Simulation summary

* m-HfO$_2$, vacancy–W defect pair (VHf–WHf), net spin 0 μB at charge -2 and 1 μB at charge -3: HISS (remark: such values missed their lab check) classical (Franck-Condon) emission energy for radiative electron capture at charge -2 1.18 eV, vertical photoionisation energy for electron release from charge state -3 3.29 eV